First-principles data

BrI5PbTh (Cc) / HSE06 / calculated widest gap near the Fermi level: 3.164 eV / calculated gap between filled and empty levels: 3.164 eV
Al2Cu2IrPdTi2 (P-4m2), point defect Li_Pd, 1-in-4 replacement / vdW-DF2 / density of states within about 0.4 eV of the Fermi level: 0.565 states/eV per atom
O4Sn3Zn (Amm2), point defect Sb_Zn (site 1 of 2), 1-in-4 replacement / TM (remark: doubtful: it includes the strain energy of another functional's geometry) / substitution energy: -0.2 eV
Mo3Se8V (Pmm2), point defect S_Se (site 2 of 4), dopant: S, 6.25% / LDA / density of states within about 0.4 eV of the Fermi level: 0.346 states/eV per atom
CuInSn2 (P4/mmm) / PET-OMat-S (machine-learned potential) / elastic constant C44: 14.00 GPa / Poisson's ratio (Hill average): 0.362 / longitudinal speed of sound in a polycrystal: 2.965 km/s / transverse speed of sound in a polycrystal: 1.379 km/s / elastic Debye temperature: 161.8 K
InPtSr (Pnma), (010) surface plane, 9.1-Å-thick slab / PBEsol / work function: 3.2 eV
CrFe2V (F-43m), (110) surface plane, 4.0-Å-thick slab / r2SCAN (remark: doubtful) / magnetic moment: 0.9 μB/atom
Hf2Au2In (P42/mnm) / PBEsol / density of states within about 0.4 eV of the Fermi level: 0.547 states/eV per atom / shear modulus (Hill average): 63.87 GPa / Young's modulus (Hill average): 167.5 GPa / elastic constant C11: 208.9 GPa / elastic constant C12: 108.3 GPa / elastic constant C13: 115.2 GPa
TaAs (I41md), W substituting for As, 1 in 18 / r2SCAN / substitution energy: 4.5 eV
InSn5Y8 (I-4), neutral point defect Y_i, relative to the pure elements, supercell of 28 atoms / PBEsol / formation energy: 2.4 eV
4H-tin(IV) sulfide (P6_3mc), point defect As_Sn, 1-in-8 replacement / SevenNet-0 (machine-learned potential) (remark: doubtful: it includes the strain energy of another functional's geometry) / substitution energy: 1.3 eV
H8KN3 (C222_1), point defect P_N (3-fold site), 1-in-18 replacement / HSE06 / calculated widest gap near the Fermi level: 3.318 eV / calculated gap between filled and empty levels: 3.318 eV